DFT results

Rb2Ni(H2P2O7)2·2H2O in P-1, No. 2, (100) face, top layer O, then H, from the bulk band edges; r²SCAN+U; ionization potential 6.74 eV
CdSb-type ZnAs, Ge_As center, in the growth environment that most promotes this defect; r²SCAN with HSE06 band edges; defect formation energy at mid-gap 0.66 eV
monoclinic ZrO2, (La_Zr + Va_O) complex; PBE0; association energy (> 0 is attractive) for La_Zr× + Va_O•• -> (La_Zr-Va_O)•• 0.58 eV; association energy (> 0 is attractive) for La_Zr′ + Va_O•• -> (La_Zr-Va_O)• 1.06 eV; association energy (> 0 is attractive) for La_Zr′ + Va_O• -> (La_Zr-Va_O)× 0.78 eV; association energy (> 0 is attractive) for La_Zr′ + Va_O× -> (La_Zr-Va_O)′ 0.28 eV; association energy (> 0 is attractive) for La_Zr′ + Va_O′ -> (La_Zr-Va_O)′′ 0.13 eV
Pd2Ag in I4/mmm, No. 139, (103) face, top layer Pd2Ag, then Pd2Ag; r²SCAN; displacement of surface palladium atoms away from the middle of the slab -0.05 Å; displacement of surface silver atoms away from the middle of the slab 0.07 Å
Cu3PSe4 in I-42m, No. 121, Br_Se center, in the growth environment that most promotes this defect; r²SCAN with HSE06 band edges (remark: further charges may be stable); formation energy E_f of the defect with charge 0 for a Fermi level at the top of the valence band 1.82 eV; formation energy E_f of the defect with charge -1 for a Fermi level at the top of the valence band 1.88 eV
CuAu-ordered Ga2AsP, C_As center; HSE; charge-state transition level (-1/0) referenced to the VBM 0.03 eV; charge-state transition level (-1/0) under the CBM 1.86 eV
ZrGeO4 in I4_1/a, No. 88, N_O center; HSE; charge-state transition level (0/+1) referenced to the VBM 1.23 eV; charge-state transition level (0/+1) under the CBM 4.55 eV; charge-state transition level (-1/0) referenced to the VBM 2.31 eV; charge-state transition level (-1/0) under the CBM 3.47 eV
CaAs3 in P-1, No. 2, (100) face, top layer As, then Ca; r²SCAN; displacement of surface arsenic atoms away from the middle of the slab -0.17 Å
Ta2RuPtSn2 in I-42d, No. 122, Va_Sn center; DD-RSH-CAM; charge-state transition level (+1/+2) referenced to the VBM 0.39 eV; charge-state transition level (+1/+2) under the CBM 0.88 eV; charge-state transition level (0/+1) referenced to the VBM 0.53 eV; charge-state transition level (0/+1) under the CBM 0.73 eV; charge-state transition level (-1/0) referenced to the VBM 0.74 eV; charge-state transition level (-1/0) under the CBM 0.53 eV
CH2HgN5 in P21/c; r²SCAN+rVV10; layer height h from lowest to highest nucleus 0.24 Å; basal spacing of the crystal 3.05 Å; distance of closest approach between atoms of different layers 2.86 Å
C-type Sc2O3, (Si_Sc + Si_Sc) complex; HSE; net magnetic moment of the defect with charge +3 1 μ_B; net magnetic moment of the defect with charge +2 0 μ_B; net magnetic moment of the defect with charge 0 0 μ_B; net magnetic moment of the defect with charge -2 0 μ_B
Y0.25La0.75NbO4 in C2/c, No. 15, disordered solid solution; r²SCAN; formation energy -3.43 eV atom⁻¹
Ge3(PO4)F3 in R3, No. 146, (11-20) face, top layer GeF, then O and, on the other side, top layer F, then Ge; r²SCAN; surface energy averaged over both terminations 0.087 J m-2; E_SS − E_V (filled surface states) 0.44 eV; azimuthally averaged mean surface stress (tensile > 0) -0.2 N/m
CaMnCl6 in C2, No. 5; r²SCAN+U+rVV10; energy above the convex hull 42 meV per atom; volumetric mass density 2.47 g/cm^3
Sb4Se3 in R-3m, No. 166, (0001) face, top layer Se, then Sb and, on the other side, top layer Sb, then Sb; r²SCAN+rVV10; surface energy averaged over both terminations 0.19 J m-2; cleavage energy 23.9 meV/Å²; azimuthally averaged mean surface stress (tensile > 0) 0.6 N/m
CuIn3As2Se2 in P-4m2, No. 115, (101) face, top layer As, then In and Se; r²SCAN+rVV10; workfunction 5.45 eV
M'-YTaO4 in P2/c, No. 13, N_O center, Wyckoff position 4g (0.27, 0.44, 0.99); r²SCAN with HSE06 band edges (remark: further charges may be stable); charge-state transition level (-1/0) referenced to the VBM 1.93 eV; charge-state transition level (-1/0) under the CBM 3.74 eV
Sc0.35In0.65NbO4 in P2/c, random alloy; HSE; calculated E_gap with SO coupling 4.90 eV; calculated minimum direct energy gap 5.04 eV; calculated band gap bowing parameter 0.95 eV
V1.5Nb1.5B4 in Immm, No. 71, disordered solid solution; r²SCAN; formation energy -0.81 eV atom⁻¹
Cu2HgIn2S5 in Cm, Mg on In's site, site 2a at 0.79 0 0.81; r²SCAN with HSE06 band edges; charge-state transition level (-1/0) referenced to the VBM 0.03 eV; charge-state transition level (-1/0) under the CBM 0.72 eV
Ca2V2O7(O2) in C2/c, No. 15, (11-1) face, top layer Ca, then 2 O, from the bulk band edges; r²SCAN; ionization potential 5.97 eV
Zn3Ta2O8 in C2/c, (001) surface, ending in half a plane of Zn over 2 O; r²SCAN; E_SS − E_V (filled surface states) 0.11 eV; mean in-plane tensile surface stress 0.7 N/m
anatase TiO2 in I4_1/amd, No. 141, O_Ti–Ti_O double antisite, charge: 0; r²SCAN (remark: ends as another defect, in which an exchanged atom lies far from the site that it was given); ΔE for site exchange of a nearby atom pair 12.44 eV
WCo3 in P-6m2, No. 187, (10-10) face, top layer 2 Co, then WCo and, on the other side, top layer WCo, then 2 Co; r²SCAN; surface energy averaged over both terminations 2.03 J m-2; azimuthally averaged mean surface stress (tensile > 0) 1.3 N/m